DFT results

With PBE+D3(BJ), we obtain for the (110) surface of zinc-blende HgSe (F-43m) (6.6 Å film) (remark: doubtful: it includes the strain energy of another functional's geometry) a surface formation energy of 0.38 J/m^2.
With PBE+D3, we obtain for a (11-20)-oriented ordered Hg0.5Zn0.5Se0.5Te0.5 surface (R3m) (4.3 Å film) (remark: doubtful: it includes the strain energy of another functional's geometry) a surface formation energy of 0.30 J/m^2.